Relaxed structures from a DFT study of the reaction AlCl3* → AlCl2* + Cl* on Al-terminated Al3Ti(110) precovered with 8.6 CH3 per nm²

They can include metastable forms and reference structures, such as a clean host or a free molecule. Learned potentials proposed many of the starting structures, and made any amorphous part.

A slab (Al66C12H36Ti18), relaxed in rev-vdW-DF2 with the first 48 atoms held:
132
Lattice="10.842 0 0 -2.7105 12.9145 0 0 0 25" pbc="T T F"
Al 1.355 2.152 6
Al 4.066 2.152 6
Al 6.776 2.152 6
Al 9.487 2.152 6
Al -1.355 6.457 6
Al 1.355 6.457 6
Al 4.066 6.457 6
Al 6.776 6.457 6
Al -1.355 10.762 6
Al 1.355 10.762 6
Al 4.066 10.762 6
Al 6.776 10.762 6
Al 0 0 7.355
Ti 2.711 0 7.355
Al 5.421 0 7.355
Ti 8.132 0 7.355
Ti 0 4.305 7.355
Al 2.71 4.305 7.355
Ti 5.421 4.305 7.355
Al 8.132 4.305 7.355
Al 0 8.61 7.355
Ti 2.711 8.61 7.355
Al 5.421 8.61 7.355
Ti 8.131 8.61 7.355
Al 1.355 2.152 8.71
Al 4.066 2.152 8.71
Al 6.776 2.152 8.71
Al 9.487 2.152 8.71
Al -1.355 6.457 8.71
Al 1.355 6.457 8.71
Al 4.066 6.457 8.71
Al 6.776 6.457 8.71
Al -1.355 10.762 8.71
Al 1.355 10.762 8.71
Al 4.066 10.762 8.71
Al 6.776 10.762 8.71
Ti 0 0 10.066
Al 2.711 0 10.066
Ti 5.421 0 10.066
Al 8.132 0 10.066
Al 0 4.305 10.066
Ti 2.71 4.305 10.066
Al 5.421 4.305 10.066
Ti 8.132 4.305 10.066
Ti 0 8.61 10.066
Al 2.711 8.61 10.066
Ti 5.421 8.61 10.066
Al 8.131 8.61 10.066
Al 9.499 2.154 11.254
Al 1.345 2.145 11.405
Al 4.072 2.15 11.431
Al -1.332 6.456 11.44
Al 4.041 6.493 11.357
Al 6.784 6.451 11.423
Al -1.345 10.77 11.418
Al 1.375 10.794 11.425
Al 4.067 10.751 11.429
Al 6.794 2.152 11.453
Al 6.819 10.742 11.46
Al 1.343 6.45 11.6
Ti -0.079 4.249 12.712
Ti 5.392 4.313 12.727
Ti 8.166 8.549 12.686
Ti 2.687 0.045 12.767
Al 0.037 0.159 12.757
Ti 2.764 8.636 12.768
Al 0.034 8.696 12.797
Al 5.357 0.07 12.935
Al 2.658 4.167 12.873
Al 8.074 4.374 12.947
Al 5.468 8.574 12.919
Ti 5.407 12.798 12.866
Al 9.397 2.119 13.767
Al 4.008 6.331 13.938
Al -1.655 10.728 14.057
H 6.519 11.761 14.132
Al -1.213 6.702 14.205
Al 1.323 10.72 14.17
Al 1.248 2.211 14.327
Al 4.031 2.221 14.262
Al 6.765 2.218 14.26
Al 6.752 6.31 14.278
Al 4.085 10.335 14.56
C 5.564 11.813 14.745
H 2.089 8.062 14.84
H 5.253 12.894 14.875
C 2.667 7.144 15.142
Al 7.513 8.827 15.13
Al -0.699 4.26 15.238
H 1.896 6.379 15.307
H 5.917 11.548 15.749
C -1.934 11.723 15.787
H 7.979 12.309 15.763
H -1.104 12.434 15.882
C -0.661 7.086 16.137
H 3.145 7.404 16.098
H -0.363 8.148 16.142
C 7.03 1.786 16.227
C 4.045 2.824 16.191
C 0.965 10.665 16.152
C 1.047 1.997 16.336
C 6.433 6.093 16.276
H 4.941 3.422 16.393
H 3.175 3.474 16.358
H 6.24 5.015 16.395
H -0.066 10.392 16.394
H 6.289 1.033 16.542
H 8.033 1.39 16.452
H 0.198 6.525 16.533
H 0.087 1.531 16.603
H 5.539 6.626 16.635
H 1.615 9.911 16.609
C 4.046 10.073 16.553
H 1.172 11.638 16.626
H 1.844 1.348 16.723
H -1.938 11.101 16.69
H 4.01 1.998 16.917
H 6.887 2.679 16.85
H 1.123 2.946 16.889
H 7.27 6.361 16.935
H 9.355 6.958 16.851
H 3.406 9.266 16.925
H 5.066 9.88 16.907
H 3.71 11.014 17.022
C 9.532 4.1 17.108
C 7.362 9.113 17.085
H 8.58 4.63 17.254
H 7.112 10.151 17.341
H 9.395 3.055 17.411
H 8.353 8.905 17.523
H 6.634 8.453 17.573
H -0.567 4.553 17.784
